Calculated properties

MoN (space group Pnma, orthorhombic), F interstitial migration, along [010], the fastest diffusion direction, p(HF) = p(H$_{2}$) = 1 bar, assuming a dilute solution and no compound formation
functional: r²SCAN + harmonic transition-state theory
remark: not checked against measurements; the defect's cell may have distorted, which slightly raises its energy; the small cell strains the saddle, raising its energy
log₁₀[Φ/(atoms m⁻¹ s⁻¹)] at 100 °C: -62.3
log₁₀[Φ/(atoms m⁻¹ s⁻¹)] at 400 °C: -27.0
log₁₀[Φ/(atoms m⁻¹ s⁻¹)] at 800 °C: -10.5

Au (space group Fm$\bar{3}$m, cubic), B interstitial migration, p(B$_{2}$H$_{6}$) = p(H$_{2}$) = 1 bar, assuming a dilute solution and no compound formation
functional: RPBE + harmonic transition-state theory on rescaled r²SCAN geometries and vibrations
remark: the same calculation in r2SCAN missed its lab check on diffusivities
log₁₀[Φ/(atoms m⁻¹ s⁻¹)] at 100 °C: -3.5
log₁₀[Φ/(atoms m⁻¹ s⁻¹)] at 400 °C: 10.5
log₁₀[Φ/(atoms m⁻¹ s⁻¹)] at 800 °C: 17.2

Ni$_{3}$Al (space group Pm$\bar{3}$m, cubic), P interstitial migration, via kick-out of Ni by P, p(PH$_{3}$) = p(H$_{2}$) = 1 bar, assuming the dilute limit and no compound formation
functional: r²SCAN+rVV10 + harmonic transition-state theory on rescaled r²SCAN geometries and vibrations
remark: not checked against measurements; run without spin, though r2SCAN would give the crystal moments; beyond the dilute limit, so only a formal value
log₁₀[Φ/(atoms m⁻¹ s⁻¹)] at 800 °C: 13.9

HfN (space group Fm$\bar{3}$m, cubic), Cl interstitial migration, lowest-energy state has Cl occupying a N site with that N displaced, Cl$_{2}$ partial pressure 1 bar, assuming dilute solution and no compound
functional: RPBE + harmonic transition-state theory on rescaled r²SCAN geometries and vibrations
remark: not checked against measurements; the small cell strains the interstitial, raising its energy; the small cell strains the saddle, raising its energy
log₁₀[Φ/(atoms m⁻¹ s⁻¹)] at 100 °C: -107.0
log₁₀[Φ/(atoms m⁻¹ s⁻¹)] at 400 °C: -51.5
log₁₀[Φ/(atoms m⁻¹ s⁻¹)] at 800 °C: -25.8

HfB$_{2}$ (space group P6/mmm, hexagonal), F interstitial migration, fastest direction, in the (001) plane, at 1 bar F$_{2}$, assuming a dilute solution and no compound formation
functional: r²SCAN + harmonic transition-state theory
remark: not checked against measurements
log₁₀[Φ/(atoms m⁻¹ s⁻¹)] at 100 °C: -43.7
log₁₀[Φ/(atoms m⁻¹ s⁻¹)] at 400 °C: -16.2
log₁₀[Φ/(atoms m⁻¹ s⁻¹)] at 800 °C: -3.4

MoSi$_{2}$ (space group I4/mmm, tetragonal), P interstitial migration, P kicks out Si and occupies its site en route, parallel to [001], the direction of fastest transport, in 1 bar P2, dilute-solution approximation, ignoring compound precipitation
functional: r²SCAN+rVV10 + harmonic transition-state theory on rescaled r²SCAN geometries and vibrations
remark: not checked against measurements
log₁₀[Φ/(atoms m⁻¹ s⁻¹)] at 100 °C: -62.3
log₁₀[Φ/(atoms m⁻¹ s⁻¹)] at 400 °C: -26.4
log₁₀[Φ/(atoms m⁻¹ s⁻¹)] at 800 °C: -9.6

Nb4N3 (space group I4/mmm), O migration by the interstitial mechanism, at rest O takes a site of N and pushes that atom out, in the fastest direction, within the (001) plane, under 1 bar each of H2O and H2, as if the solution stayed dilute and no compound formed
functional: RPBE + harmonic transition-state theory on rescaled r²SCAN geometries and vibrations
remark: not checked against measurements; the lowest interstitial has a host atom off its site, which may take a high barrier to reach; in the undisturbed crystal it would dissolve less, bind to vacancies more strongly and perhaps move faster; one saddle of the network is mostly a move of host atoms, with an assumed prefactor; a lower path may have been missed; reaching this path from the most stable site may cost more
log₁₀[Φ/(atoms m⁻¹ s⁻¹)] at 100 °C: -24.4
log₁₀[Φ/(atoms m⁻¹ s⁻¹)] at 400 °C: -4.3
log₁₀[Φ/(atoms m⁻¹ s⁻¹)] at 800 °C: 5.1

Ag (space group Fm-3m), Cl migration by the interstitial mechanism, under 1 bar each of HCl and H2, as if the solution stayed dilute and no compound formed
functional: r²SCAN+rVV10 + harmonic transition-state theory on rescaled r²SCAN geometries and vibrations
remark: not checked against measurements
log₁₀[Φ/(atoms m⁻¹ s⁻¹)] at 100 °C: -27.3
log₁₀[Φ/(atoms m⁻¹ s⁻¹)] at 400 °C: -7.3
log₁₀[Φ/(atoms m⁻¹ s⁻¹)] at 800 °C: 2.0

Ni2Al3 (space group P-3m1), N migration by the interstitial mechanism, in the fastest direction, within the (001) plane, under 1 bar of N2, as if the solution stayed dilute and no compound formed
functional: PBEsol + harmonic transition-state theory on rescaled r²SCAN geometries and vibrations
remark: not checked against measurements; the lowest interstitial has a host atom off its site, which may take a high barrier to reach; in the undisturbed crystal it would dissolve less, bind to vacancies more strongly and perhaps move faster; the barrier within one plane is at rougher settings; one hop wasn't confirmed by a DFT saddle, so a barrier may be higher; reaching this path from the most stable site may cost more
log₁₀[Φ/(atoms m⁻¹ s⁻¹)] at 100 °C: 1.3
log₁₀[Φ/(atoms m⁻¹ s⁻¹)] at 400 °C: 8.4
log₁₀[Φ/(atoms m⁻¹ s⁻¹)] at 800 °C: 11.8

W (space group Pm$\bar{3}$n, cubic), S interstitial migration, at 1 bar S$_{2}$, assuming a dilute solution and no compound formation
functional: RPBE + harmonic transition-state theory on rescaled r²SCAN geometries and vibrations
remark: not checked against measurements
log₁₀[Φ/(atoms m⁻¹ s⁻¹)] at 100 °C: -40.8
log₁₀[Φ/(atoms m⁻¹ s⁻¹)] at 400 °C: -14.9
log₁₀[Φ/(atoms m⁻¹ s⁻¹)] at 800 °C: -2.8

Ti$_{2}$AlC (space group P6$_{3}$/mmc, hexagonal), N interstitial migration, direction of maximum diffusivity, lying in (001), in 1 bar NH$_{3}$ + 1 bar H$_{2}$, extrapolated from the dilute limit ignoring compound formation
functional: r²SCAN+rVV10 + harmonic transition-state theory on rescaled r²SCAN geometries and vibrations
remark: not checked against measurements; reaching this path from the most stable site may cost more; beyond the dilute limit, so only a formal value
log₁₀[Φ/(atoms m⁻¹ s⁻¹)] at 100 °C: 17.0
log₁₀[Φ/(atoms m⁻¹ s⁻¹)] at 400 °C: 20.1
log₁₀[Φ/(atoms m⁻¹ s⁻¹)] at 800 °C: 21.8

Ti$_{2}$N (space group P4$_{2}$/mnm, tetragonal), S interstitial migration, in its stable configuration S displaces N and occupies its site, along [001], where diffusion is fastest, S$_{2}$ pressure of 1 bar, dilute limit assumed, compound formation neglected
functional: r²SCAN+rVV10 + harmonic transition-state theory on rescaled r²SCAN geometries and vibrations
remark: not checked against measurements; the lowest interstitial has a host atom off its site, which may take a high barrier to reach; in the undisturbed crystal it would dissolve less, bind to vacancies more strongly and perhaps move faster; one saddle of the network is mostly a move of host atoms, with an assumed prefactor; reaching this path from the most stable site may cost more; beyond the dilute limit, so only a formal value
log₁₀[Φ/(atoms m⁻¹ s⁻¹)] at 100 °C: 20.4
log₁₀[Φ/(atoms m⁻¹ s⁻¹)] at 400 °C: 18.8
log₁₀[Φ/(atoms m⁻¹ s⁻¹)] at 800 °C: 18.1